DFT results

unmodified molybdenum (110), ordered monolayer of the carboxylic acid C3H6O2 (R-COOH → RCOO* + ½ H2, R = ethyl), coverage 3.58 molecules nm⁻², 1 per surface cell; r²SCAN+rVV10 on rev-vdW-DF2 geometries (remark: not checked against measurements); bare-surface work function Φ0: 4.76 eV
InGaZnO4 (amorphous, low density, 4.75 g/cm³), O atom (bonded to 2 In and 1 Ga; 2.58 Å from the defect) at interstitial H (charge -1; as a hydroxyl; nearest metals Ga at 2.3 Å, In at 2.6 Å, Zn at 3.0 Å, Ga at 3.1 Å and In at 3.1 Å); r2SCAN meta-GGA (remark: such values missed their lab check; a learned potential made the glass; metals trap two of the electrons, and in HSE06 such forms are almost never as stable as charge +1); ¹⁷O quadrupole coupling C_Q (eQV_zz/h): 5.21 MHz; quadrupolar asymmetry: 0.34
the aqueous reaction Br2 + SiH2(SiH3)2 → HBr + SiHBr(SiH3)2, undissociated molecules at 1 mol/L in pure water, no explicit solvent; r²SCAN-D4/SMD//B3LYP-D4 (remark: checked against only a few measurements); Gibbs free energy of reaction at 25 °C: -189.0 kJ/mol
corundum-type gallia, zinc atom occupying a gallium lattice site, defects of charge -1, no scattering by free electrons or holes, mean over crystal directions; HSE06 (partly with r²SCAN force constants) + T-matrix and Boltzmann transport (remark: the same calculation in r2SCAN missed its lab check on dopants that give free carriers; the defect's scattering is probably a little low); defect concentration giving ΔκL/κL,0 = −10% at room temperature: 5.3e+20 cm⁻³